Computed values

HfCuGeSi [P4/nmm, #129], (101) surface plane, 10.3 Å film; DFT (r2SCAN); ⟨d<sub>NN</sub>⟩: 2.494 Å; vertical distance between the film's topmost and bottommost nuclei: 9.506 Å; min. internuclear distance: 2.236 Å
AgSn4Sb5 [I4/mmm]; HSE12s; calculated band-gap energy: 0.00 eV
Nb<sub>2</sub>MoCrN<sub>4</sub> [C2/m, #12], neutral N<sub>i</sub>, 32-atom cell, from the pure elements; PET-OMat-S (machine-learned potential); defect formation energy: 2.48 eV
Hf2Mo2C3Si [P3m1], Fe substituting for Mo (site 3 of 4), 25% Fe; r²SCAN-L; average DOS within approximately ±0.4 eV of the Fermi level: 0.405 states/eV per atom